Calculations on Cu<sub>3</sub>NiBa<sub>2</sub>Si<sub>2</sub> (space group P3m1) with DFT-HSE06 yield an E<sub>form</sub> of -0.31 eV atom⁻¹.
With HSE03, we obtain for BaNiPb2 (space group Cmcm) (+1% uniaxial strain along [100], other dimensions held) a calculated bandgap of 0.00 eV.